Compound & Case & Method & Smallest bonded Ti–N distance [Å] & Maximum bond distance r_max(Ti–N) [Å] & Distance from surface Ti to the bonded O atom of the adsorbate [Å] \\
\hline
clean (100)-oriented TiN surface & surface Ti atom (bonded to 5 N, and to O of the adsorbate; 0.1 Å below the adsorbate-free surface's top heavy atom) beside intact adsorbed MeOH, coverage 0.86 × 10¹⁴ cm⁻² & r²SCAN+rVV10 & 2.06 & 2.14 & 2.25 \\